Computed values

V_O–F complex near the a-Al$_2$O$_3$/a-InGaZn$_4$O$_7$ interface, 6.4 Å into the a-InGaZn$_4$O$_7$ from interface 1 by r2SCAN (remark: one site in one model; shallow levels aren't counted) -> Fermi-level-independent charge state in the band gap of amorphous InGaZn$_4$O$_7$ 1 e